| crystal | system | functional | remark | C_Q(¹⁷O) [MHz] |
|---|---|---|---|---|
| amorphous InGaZnO₄ cooled from the melt at 270 K/ps | O atom (bonded to 2 Ga and 1 Zn; 3.44 Å from the defect) at an O vacancy holding two H (charge 0; as two H on metals; the missing O was bonded to 2 In, 1 Ga and 1 Zn; nearest metals Ga at 1.8 Å, In at 2.2 Å, In at 2.3 Å, Zn at 2.3 Å and In at 3.6 Å) | LAK on r2SCAN geometries | such values missed their lab check; a learned potential made the glass | 5.14 |